Formula	System	Theory	Remark	Result
α-cristobalite SiO2(101) slab bearing 4.9 single silanols (≡Si-OH) per square nanometer of surface	band of the antisymmetric deformation of CH3 bonded to O (2 modes per cell) at the reacting site after the step O-H* + Si(nPr)(OMe)3 → O-Si(nPr)(OMe)2* + MeOH, simulation cell of 1.6 nm²	rev-vdW-DF2	such values missed their lab check in r2SCAN+rVV10; the product may have lower forms	harmonic wavenumber (intensity-weighted mean) 1448 cm-1
InGaZnO4 with an amorphous structure	O atom (bonded to 2 In, 1 Ga and 1 Zn; 3.35 Å from the defect) at an O vacancy holding one H (charge +1; as H on metal; the missing O was bonded to 3 In and 1 Ga; nearest metals In at 2.2 Å, Ga at 2.3 Å, In at 2.3 Å, In at 2.7 Å and Ga at 3.6 Å)	DFT-r2SCAN	not checked against measurements; a learned potential made the glass; without the cell's charged background, about 0.2 eV higher per unit of positive charge; with the core hole its sign may differ	initial-state O 1s binding-energy shift (relative to its element's mean in the defect-free film) 0.56 eV; initial-state O 1s binding-energy shift (relative to the same atom without the defect) -0.19 eV